| crystal | space group | system | theory | remark | result |
|---|---|---|---|---|---|
| AlCl3 adsorbed on β-Si3N4(0001) bearing 6.0 Si–H bonds and 6.0 NH groups per nm² | - | coverage 0.67 per nm², intact | HSE06-D3//r2SCAN+rVV10 | not checked against measurements | adsorption energy with respect to 1/2 Al2Cl6(g) -1.07 eV |
| reaction Ru(tmm)(CO)3* → Ru(tmm)(CO)2* + CO* on Ru(0001) precovered with 7.5 H per nm² | - | 1.59 nm² cell, tmm: trimethylenemethane | r2SCAN+rVV10//rev-vdW-DF2 | the same calculation in rev-vdW-DF2 missed its lab check on clean surfaces' barriers; no saddle, as the path falls straight to the products | highest energy on the proposed pathway, relative to the vapour-phase reactant -3.63 eV |
| Si4O5N2/Si(001) | - | Si atom (bonded to 3 O at 1.58 to 1.74 Å and 1 N at 1.69 Å; 1.8 Å from the defect's centre; 1.6 Å into the amorphous Si4O5N2 from the interface) at an N vacancy (charge +1; 3.0 Å into the amorphous Si4O5N2 from the interface) in a stack | PBEsol ΔSCF on HSE06 geometries | atoms' shifts narrowly missed their lab check; one small model of the interface; atoms move off their sites; the frozen core made Si's shifts 12% too large in test molecules | change in the same atom's Si 2p binding energy on introducing the defect 1.41 eV; ΔEB^initial(Si 2p) vs. the same atom without the defect 1.39 eV; final-state relaxation contribution to the Si 2p BE shift vs. the same atom with no defect 0.02 eV |
| hydrogen-covered 4H-SiC(000-1) | - | reaction CH3(g) + H* → CH4(g) (abstraction by a radical) at a surface C atom, 0.98 nm² cell | ωB97M-V//r2SCAN+rVV10 | not checked against measurements | adsorption energy of the reactant before it reacts (negative values mean binding) -0.12 eV; overall reaction energy, from separated reactants to separated products -0.21 eV; reaction energy excluding product desorption (separated reactants to adsorbed products) -0.36 eV; energy required to desorb the gaseous product 0.15 eV |
| Ba2 Cu3 P4 | Ibam | r2SCAN structure, axes c < a < b | r2SCAN with spin–orbit coupling + Boltzmann transport with a constant mean free path | the same calculation in r2SCAN missed its lab check | ordinary Hall coefficient R0 at 295 K in a weak field parallel to a (negative for electron-like carriers) 8.99 ×10⁻¹⁰ m³/C; ordinary RH at 295 K (H ∥ b, low-field limit, negative if electron-like) 9.32 ×10⁻¹⁰ m³/C; RH (ordinary, B → 0, B ∥ c, T = 295 K, negative if electron-like) 11.1 ×10⁻¹⁰ m³/C; orientation-averaged normal Hall coefficient at 295 K (low field, negative for n-type conduction) 9.80 ×10⁻¹⁰ m³/C |
| amorphous In-Zn mixed oxide with a molar In-to-Zn ratio of 2:1 | - | In atom (bonded to 6 O; 3.72 Å from the defect) at interstitial H (charge -1; as a hydroxyl; nearest metals In at 2.6 Å, Zn at 2.7 Å, In at 2.7 Å, In at 2.7 Å and Zn at 2.8 Å) | LAK on r2SCAN geometries | such values missed their lab check, which had only other elements; a learned potential made the glass; it may ionize in a larger cell; metals trap two of the electrons, and in HSE06 such forms are almost never as stable as charge +1 | nuclear quadrupole interaction constant C_Q(¹¹⁵In) 258 MHz |
| aqueous conversion of [Ti(C6H6NO6)(OH)(H2O)] (distorted octahedral, singlet, ligand bound by 1 amine N and 3 carboxyl O) to [Ti(C6H7NO6)(OH)2] (octahedral, singlet, ligand bound by 1 amine N and 3 carboxyl O, protonated at carboxyl O) | - | balanced by liquid water; ligand, in any protonation state: nitrilotriacetate | ωB97M-V/SMD//B3LYP-D4 with no outer waters | not checked against measurements | standard Gibbs energy difference (products − reactants) at 25 °C 8.6 kJ/mol |
| hydrogenation of the surface acac ligand to Hacac* by H2O2*, leaving OOH*, on Ir(111) | - | Hacac: acetylacetone (enol), acac: acetylacetonate | harmonic transition-state theory on r2SCAN+rVV10//rev-vdW-DF2 | the same calculation in rev-vdW-DF2 missed its lab check on barriers; a lower minimum than the products' lies just after the saddle | log10 of the reverse reaction rate per site in s⁻¹ at unit coverages and 300 °C 13.1 |
| gas-phase abstraction Rh(cod)Cp + H → Rh(cyclo[CH2CH2CHCHCH2CHCHCH])Cp + H2 | - | cod: 1,5-cyclooctadiene | transition-state theory with Eckart tunneling on ωB97M-V//ωB97X-D3(BJ) | not checked against measurements | log10(k∞/cm³ molecule⁻¹ s⁻¹) at 100 °C -13.0; log10(k∞/cm³ molecule⁻¹ s⁻¹) at 200 °C -12.5; log10(k∞/cm³ molecule⁻¹ s⁻¹) at 300 °C -12.2; log10(k∞/cm³ molecule⁻¹ s⁻¹) at 400 °C -11.9 |
| gaseous InO2 | - | name: indium dioxide | B2GP-PLYP-D3(BJ)//ωB97X-D3(BJ) | not checked against measurements; a ground state's spin is unsure | AIE 9.75 eV |
| W-substitutional Zr in freestanding ML 2H-WSe2 | - | - | rev-vdW-DF2 | not checked against measurements | uncharged-defect formation energy (μ_Zr from hcp Zr, μ_W from bcc W) -0.92 eV |
| splitting of chemisorbed AlH(CH3)Br into adsorbed Al(CH3)Br and a hydrogen adatom on Al-terminated Al3Ti(110) | - | - | optB88-vdW//rev-vdW-DF2 | the same calculation in rev-vdW-DF2 missed its lab check | ETS − EIS, with the adsorbed reactant as initial state 0.21 eV; energy of the activated complex relative to the reactant in the gas phase -1.60 eV |
| a free-standing (100) film of 6 cation layers cut from brookite (Pbca) TiO2 | - | indexed on a 9.2 × 5.4 × 5.1 Å cell, with 1 HCl taken up on each face per 28 Å² cell | r2SCAN+rVV10 | not checked against measurements; sensitive to the arrangement of H; the k-mesh can miss a band edge | ionisation energy (mean of both faces) 8.46 eV; mean electron affinity of the two faces 5.79 eV; calculated band gap Eg (counting any surface states) 2.68 eV |
| monoclinic zirconium(IV) oxide | P2_1/c | Ca-on-Zr substitution (Ca_Zr), net spin 1 μB at charge -1 and 0 μB at charge -2 | HISS | one charge is never the lowest (negative U); such values missed their lab check | effective mode energy in charge state -1, one-dimensional -1/-2 configuration coordinate 39 meV; Franck–Condon relaxation energy in charge state -2 after a vertical transition from charge state -1 1.50 eV; Huang–Rhys factor for lattice relaxation after the charge-state change -1 → -2, evaluated in charge state -2 32; effective mode energy in charge state -2, one-dimensional -1/-2 configuration coordinate 42 meV; 0 K emission peak width (FWHM) for capture of a CBM electron by the -1 charge state 0.62 eV |
| single Ru adatom on Pd(1 ML, pseudomorphic)/W(110) | - | - | DFT-PBEsol | the same calculation in r2SCAN+rVV10 missed its lab check on metal adatoms; the added element's arrangement is assumed | adatom binding energy relative to the free atom (negative = bound) -4.245 eV |
| a-SiO2 slab with 4.1 surface OH per nm² | - | reaction Ru(tmm)(CO)3 → Ru(tmm)(CO)2* + CO (Ru(tmm)(CO)3 = tricarbonyl(trimethylenemethane)ruthenium) at a full inhibitor layer of trimethoxy(propyl)silane (bound by Si(nPr)(OMe)3 + H* → SiC5H13O2* + CH4O; 2.8 per nm²), 1.45 nm² cell | optB88-vdW//r2SCAN+rVV10 | not checked against measurements; a structure isn't fully relaxed; from a constrained structure, not a true saddle; one patch of a glass that a learned potential made; the slab has a lower form | ΔE‡ relative to the separated reactants 5.88 eV; surface reaction barrier starting from the adsorbed state 6.49 eV; ETS(inhibited) − ETS(uninhibited), each at its best site 5.17 eV |